Simulation summary

| compound | case | method | remark | E_rem, lowest value among the sites found, any ligands sourced from the surface [eV] |
|---|---|---|---|---|
| initially clean MgO(100) with 8.5 nm⁻² of O replaced, each by 2 F | removal of one surface atom as MgF2(g), 1.41 nm^2 surface supercell | RPBE//r2SCAN+rVV10 | not checked against measurements; a rebuilt layer, which a real surface needn't reach; an upper bound | 3.60 |
| initially clean monoclinic ZrO2(-111) with 10.5 HBr per nm² adsorbed | removal of one surface atom as ZrBr4(g), 1.33 nm^2 surface supercell | r2SCAN+rVV10 | not checked against measurements; a rebuilt layer, which a real surface needn't reach; an upper bound | 1.42 |